Simulation summary

bare a-HfO2 modified by 2:1 Br-for-O replacement (0.8/nm²), recoil ejection of HfBr from the surface, collective outward surface-normal recoil of 20.77 eV on HfBr with its co-shared ligands, 5 Hf-O and 1 Br-Hf substrate bonds, Hf 1.65 Å below the highest atom, 1.19 nm² cell, 0 K, one trajectory; r2SCAN molecular dynamics (remark: a learned potential made the glass); polar ejection angle θ of HfBrO2 at the moment of escape 35 degrees; lateral center-of-mass kinetic energy of HfBrO2 upon detachment from the surface 0.86 eV; internal kinetic energy E_kin,int of HfBrO2 on clearing the surface 1.25 eV; slab kinetic energy at the moment of HfBrO2 escape 1.79 eV; greatest atomic displacement in the substrate at the instant the recoiling HfBrO2 escapes 0.95 angstrom
α-Al2O3(0001) fluorinated with 15.3 bridging F per nm², recoil ejection of Al from the surface, one trajectory with 16.96 eV imparted along the outward normal to Al lying 2.89 Å below the uppermost atom and held to the surface by 6 Al-O bonds, 1.37 nm² surface cell at 0 K; r2SCAN molecular dynamics; polar ejection angle θ of AlF3 at the moment of escape 0 degrees; lateral center-of-mass kinetic energy of AlF3 upon detachment from the surface 0.00 eV; internal kinetic energy E_kin,int of AlF3 on clearing the surface 0.86 eV; slab kinetic energy at the moment of AlF3 escape 2.81 eV; greatest atomic displacement in the substrate at the instant the recoiling AlF3 escapes 0.68 angstrom
originally bare, Si–O–Si-bridged α-quartz SiO2(0001) to which HF has been added at 4.9 per nm², recoil ejection of SiF2 from the surface, recoil: 17.77 eV to whole SiF2, direction: outward normal, Si-O bonds to surface: 2, depth of group's Si below highest atom: 1.34 Å, cell: 1.44 nm², temperature: 0 K, one trajectory; r2SCAN molecular dynamics (remark: may be off, as the trajectory didn't conserve energy well); polar ejection angle θ of SiF2O at the moment of escape 34 degrees; lateral center-of-mass kinetic energy of SiF2O upon detachment from the surface 0.22 eV; internal kinetic energy E_kin,int of SiF2O on clearing the surface 0.94 eV; slab kinetic energy at the moment of SiF2O escape 5.30 eV; greatest atomic displacement in the substrate at the instant the recoiling SiF2O escapes 1.77 angstrom
initially clean Cu(111) with 13.7 H atoms added per nm², recoil ejection of CuH from the surface, single trajectory, E_recoil = 5.716 eV, whole-group kick of CuH (shared ligands counted) outward along the normal, 9 Cu-Cu + 2 Cu-H + 2 H-Cu anchoring bonds, Cu depth 0.79 Å below the highest atom, 0.66 nm² cell at 0 K; r2SCAN molecular dynamics; exit angle relative to the surface normal as the copper breaks free 0 degrees; kinetic energy of Cu parallel to the surface at the moment of escape 0.00 eV; kinetic energy Ek of the slab as the copper atom comes free of the surface 0.18 eV; largest displacement of any substrate atom when the copper atom breaks free of the surface 0.48 angstrom